First-principles data

We ran ωB97M-V//ωB97X-D3(BJ) on the gas-phase dissociative ionization e⁻ + MoO2Cl2(NHMe2) → MoO2Cl(NHMe2) + Cl⁺ + 2 e⁻ (remark: not checked against measurements) and found that its thermochemical threshold Eth(0 K) is 16.21 eV.